When MoCl5 adsorbed on α-cristobalite SiO2(101) slab terminated by single silanols at a coverage of 4.9 nm⁻² (1.63 nm² surface unit cell, gas-phase pressure of 10 Pa) is calculated with transition-state theory on rev-vdW-DF2//r2SCAN+rVV10 (remark: not checked against measurements; includes a surface proton's move), the log10 of the equilibrium fractional coverage by the intact molecule, ignoring reactions (250 °C) is -6.5.

When tricarbonyl(trimethylenemethane)ruthenium adsorbed on a full inhibitor layer of acetylacetone (enol) (bound by Hacac + NH2* → C5H7O2* + NH3; 3.4 per nm²), less one molecule per cell, on a-Si3N4 with 4.3 NH2/nm² and 4.3 NH/nm² (1.16 nm² surface unit cell, gas-phase pressure of 10 Pa) is calculated with transition-state theory on r2SCAN+rVV10 (remark: not checked against measurements; one patch of a glass that a learned potential made; the slab has a lower form; with estimated vibrations), the log10 of the equilibrium fractional coverage by the intact molecule, ignoring reactions (250 °C) is -8.1.

When MoCl5 adsorbed on a full inhibitor layer of butanethiol (bound by BuSH → C4H9* + S* + ½ H2; 2.7 per nm²) on pristine W(110) (1.48 nm² surface unit cell, gas-phase pressure of 10 Pa) is calculated with transition-state theory on optB88-vdW//r2SCAN+rVV10 (remark: not checked against measurements; the inhibitors move aside, over an unknown barrier; with estimated vibrations), the log10 of the equilibrium fractional coverage by the intact molecule, ignoring reactions (400 °C) is 0.0.

We ran transition-state theory on optB88-vdW//r2SCAN+rVV10 on tetrakis(ethylmethylamido)hafnium adsorbed on a full inhibitor layer of ethanol (bound by EtOH → C2H5O* + ½ H2; 5.7 per nm²) on pristine Ru(0001) (1.57 nm² surface unit cell, gas-phase pressure of 10 Pa) (remark: not checked against measurements; with estimated vibrations) and found that its log10 of the equilibrium fractional coverage by the intact molecule, ignoring reactions (250 °C) is -8.4.

We ran transition-state theory on rev-vdW-DF2//r2SCAN+rVV10 on tetrakis(dimethylamido)hafnium adsorbed on a full inhibitor layer of butanethiol (bound by BuSH + OH* → C4H9S* + H2O; 3.3 per nm²), less one molecule per cell, on amorphous HfO2 with 6.7 OH/nm² (1.19 nm² surface unit cell, gas-phase pressure of 10 Pa) (remark: not checked against measurements; one patch of a glass that a learned potential made; with estimated vibrations) and found that its log10 of the equilibrium fractional coverage by the intact molecule, ignoring reactions (250 °C) is -13.2.